| crystal | system | functional | remark | result |
|---|---|---|---|---|
| Ia-3 In₂O₃ containing 1.9×10²¹ I atoms/cm³ in place of 4.17% of the O atoms | neutral dopants in a periodic supercell, undoped r2SCAN lattice parameters, without SOC | HSE06 on r2SCAN geometries | not checked against measurements | doping-induced shift of the lowest sublevel of the split valence band edge -0.189 eV; spectral weight in the lowest-energy level arising from valence band edge splitting 16 %; doping-induced shift of the second-lowest sublevel of the split valence band edge -0.038 eV; spectral weight of the second-lowest sublevel of the split valence band edge 53 % |
| ZnSe (F-43m) with As on 3.12% of the Se sites (6.9×10²⁰ cm⁻³) | periodic array of neutral dopants, at the undoped r2SCAN lattice, no spin-orbit coupling | TASK on r2SCAN geometries | not checked against measurements | doping-induced shift of the lowest level of the split valence band edge (minority spin) -0.373 eV; minority-spin spectral weight of the lowest level of the split valence band edge 22 %; change in energy with doping of the next-to-lowest level split from the top of the valence band, for minority spin 0.214 eV; minority-spin spectral weight carried by the second-lowest level arising from the splitting of the valence band maximum (VBM) 77 % |
| Pmc21 MgZnO₂ doped with 2.6×10^21 cm^-3 W on Zn sites (12.5% substitution) | ordered alloy, neutral dopants (periodic supercell), pristine r2SCAN lattice, site symmetry C_s, spin-orbit coupling excluded | LAK on r2SCAN geometries | not checked against measurements; the host is distorted throughout the cell; another form is close in energy, and other methods may prefer it; the valence band edge is ill-defined | change in energy with doping of the lowest level split from the top of the valence band, for majority spin -0.518 eV; majority-spin spectral weight of the lowest VBM sublevel 10 %; dopant-induced shift ΔE of the second-lowest sublevel of the majority-spin valence-band edge -0.071 eV; majority-spin spectral weight of the second-lowest VBM sublevel 40 % |
| hydrogen-doped cubic-phase SrTiO₃ (Pm-3m) (H on 1.23% of O sites, 6.2×10²⁰ H atoms per cm³) | neutral dopants in a periodic supercell, undoped r2SCAN lattice parameters, without SOC | LAK on r2SCAN geometries | not checked against measurements | doping-induced shift of the lowest sublevel of the split valence band edge -0.249 eV; spectral weight in the lowest-energy level arising from valence band edge splitting 12 %; doping-induced shift of the second-lowest sublevel of the split valence band edge -0.019 eV; spectral weight of the second-lowest sublevel of the split valence band edge 85 % |
| AlAs:Mg (F-43m, N_Mg = 3.4×10²⁰ cm⁻³, 1.56% of Al sites) | neutral dopants in a periodic supercell, undoped r2SCAN lattice parameters, without SOC | r²SCAN | not checked against measurements | doping-induced shift of the lowest sublevel of the split valence band edge -0.267 eV; spectral weight in the lowest-energy level arising from valence band edge splitting 10 %; doping-induced shift of the second-lowest sublevel of the split valence band edge 0.056 eV; spectral weight of the second-lowest sublevel of the split valence band edge 90 % |
| heavily oxygen-doped silicon (Fd-3m, 3.12% of sites substituted, 1.5×10²¹ cm⁻³) | periodic dopants (q = 0, site sym. mm2), undoped r2SCAN cell, w/o SOC | TASK on r2SCAN geometries | not checked against measurements; the host is distorted throughout the cell | doping-induced shift of the lowest sublevel of the split valence band edge -0.356 eV; spectral weight in the lowest-energy level arising from valence band edge splitting 42 %; doping-induced shift of the second-lowest sublevel of the split valence band edge 0.136 eV; spectral weight of the second-lowest sublevel of the split valence band edge 28 %; shift upon doping of the third-lowest split VB-edge level 1.132 eV; spectral weight of the third-lowest VBM-derived level 13 % |
| InAlP2 (P-4m2) with Si on 6.25% of the P sites (1.4×10²¹ cm⁻³) | ordered alloy, periodic array of neutral dopants, at the undoped r2SCAN lattice, no spin-orbit coupling | LAK on r2SCAN geometries | not checked against measurements | doping-induced shift of the lowest level of the split valence band edge (minority spin) -0.305 eV; minority-spin spectral weight of the lowest level of the split valence band edge 18 %; change in energy with doping of the next-to-lowest level split from the top of the valence band, for minority spin 0.232 eV; minority-spin spectral weight carried by the second-lowest level arising from the splitting of the valence band maximum (VBM) 43 %; doping-induced shift of the third-lowest split valence-band-edge level in the minority-spin channel 0.578 eV; spectral weight of the 3rd-lowest sublevel of the split valence band maximum, minority-spin channel 30 % |
| SiGe:O (F-43m, N_O = 7.3×10²⁰ cm⁻³, 3.12% of Si sites) | long-range-ordered alloy, periodic impurities in the neutral charge state, lattice vectors from r2SCAN before doping, defect point group 3m, SOC off | TASK on r2SCAN geometries | not checked against measurements; another form is close in energy, and other methods may prefer it | doping-induced shift of the lowest sublevel of the split valence band edge -0.119 eV; spectral weight in the lowest-energy level arising from valence band edge splitting 82 %; doping-induced shift of the second-lowest sublevel of the split valence band edge 0.765 eV; spectral weight of the second-lowest sublevel of the split valence band edge 8 % |
| InN (P63mc) with C on 6.25% of the In sites (2.0×10²¹ cm⁻³) | periodic array of neutral dopants, at the undoped r2SCAN lattice, site symmetry m, no spin-orbit coupling | LAK on r2SCAN geometries | not checked against measurements; the host is distorted throughout the cell | doping-induced shift of the lowest sublevel of the split valence band edge -0.095 eV; spectral weight in the lowest-energy level arising from valence band edge splitting 13 %; doping-induced shift of the second-lowest sublevel of the split valence band edge 0.034 eV; spectral weight of the second-lowest sublevel of the split valence band edge 44 % |
| Cd-doped AlAs (F-43m, 6.25% of Al sites substituted, 1.4×10²¹ cm⁻³) | neutral dopants in a periodic supercell, undoped r2SCAN lattice parameters, without SOC | TASK on r2SCAN geometries | not checked against measurements | doping-induced shift of the lowest sublevel of the split valence band edge -0.551 eV; spectral weight in the lowest-energy level arising from valence band edge splitting 16 %; doping-induced shift of the second-lowest sublevel of the split valence band edge 0.222 eV; spectral weight of the second-lowest sublevel of the split valence band edge 81 % |